Computed values

Compound	Case	Method	Remark	Result
self-trapped holes (a peroxide at charge +2) in amorphous In-Ga-Zn oxide (In:Ga:Zn = 4:1:1)	on atoms within a few Å of an O site at the top of the valence band, originally bonded to Zn at 2.01 Å, Zn at 2.02 Å, In at 2.13 Å, In at 2.27 Å	HSE06 hybrid DFT	a learned potential made the glass; not checked against measurements, and a related check on crystals missed; a single hole may be bound too weakly; one site in one model	effective correlation energy U -1.03 eV
adsorbed O2 on Ru(0001)	-	rev-vdW-DF2	some starts fell apart, so it may be short-lived	shortest bond from adsorbate O to surface Ru 2.14 Å; O-O bond length within the adsorbate 1.32 Å
an isolated pair of neutral Cr and Fe atoms	lowest electronic state found, relative to the separate atoms	scalar-relativistic CCSD(T)	not checked against measurements	interaction energy (0.6 Å apart) 537.1 eV; interaction energy (0.7 Å apart) 285.6 eV; interaction energy (0.8 Å apart) 160.9 eV; interaction energy (0.9 Å apart) 92.87 eV; interaction energy (1 Å apart) 53.14 eV; interaction energy (1.8 Å apart) 0.612 eV
AlMe3 adsorbed on bare bixbyite Y2O3(111)	non-dissociative adsorption, θ = 0.52 nm⁻²	rev-vdW-DF2//r2SCAN+rVV10	not checked against measurements; counts from the monomer, though the vapour can be largely dimers	adsorption energy (negative if bound) -2.55 eV
anatase titanium dioxide	B interstitial (B_i)	r2SCAN with HSE06 band edges + a hydrogenic model with r2SCAN's band mass	a lower state may be missing; the host's gap is unsure	transition level above valence band (+3/+2) 3.59 eV; transition level below conduction band (+3/+2) 0.04 eV; transition level above valence band (+2/+1) 3.62 eV; transition level below conduction band (+2/+1) 0.02 eV; transition level above valence band (+1/0) 3.63 eV; transition level below conduction band (+1/0) 0.00 eV
gallium phosphide	Cu-for-Ga substitution (CuGa), ground-state configuration in each charge state	DD-r2SCAN	not checked against measurements	lowest principal value of the elastic dipole (positive if it expands the crystal) (charge -1, Fermi level at the valence band top) -6.4 eV; middle principal value of the elastic dipole (positive if it expands the crystal) (charge -1, Fermi level at the valence band top) -1.2 eV; highest principal value of the elastic dipole (positive if it expands the crystal) (charge -1, Fermi level at the valence band top) -1.2 eV
reaction of the F⁻ anion with Hf(OH)3–OHf(OH)3 (model compound for HfO2) that cleaves the Hf–O linkage in water	1 M etchant, 3 more waters treated explicitly, bond from the metal to the incoming group forms first	ωB97M-V/C-PCM//B3LYP-D4	this method missed its lab check; includes the metal's uptake of water; the metal may hold too few waters; forms with a further bridge, which can be much lower, were left out	Gibbs energy of the reactant complex relative to the separated reactants (25 °C) -77.9 kJ/mol; Gibbs energy of the first transition state relative to the separated reactants (Hf-F forms, 25 °C) -51.4 kJ/mol; Gibbs energy of the intermediate relative to the separated reactants (with the bond whole and a new group other than water on the metal, 25 °C) -149.9 kJ/mol; Gibbs energy of the second transition state relative to the separated reactants (Hf-O breaks, 25 °C) -90.1 kJ/mol; Gibbs energy of the product complex relative to the separated reactants (25 °C) -78.9 kJ/mol
OH-terminated amorphous HfO2 (6.7 OH nm⁻²)	reaction Ti(NMe2)4 → Ti(NMe2)3* + NMe2* (Ti(NMe2)4 = tetrakis(dimethylamido)titanium), simulation cell cross-section 1.19 nm²	HSE06-D3(BJ)//r2SCAN+rVV10	r2SCAN+rVV10 missed its lab check on barriers; a lower path may exist; one patch of a glass that a learned potential made	transition-state energy (relative to the separated reactants) -0.70 eV